Formula  Symmetry  Method  Result
CdZn3Te4  P-43m  r2SCAN+rVV10  tellurium electric field gradient (EFG) asymmetry parameter 0.00
LaMg2PtSn  I4mm  DFT-r2SCAN  size of the Mg NMR quadrupolar coupling C_Q 4.41 MHz; Mg NQR frequency ν_NQR (highest line) 1.24 MHz; tin electric field gradient (V_zz) 8.60 ×10²¹ V/m²; tin electric field gradient (EFG) asymmetry parameter 0.00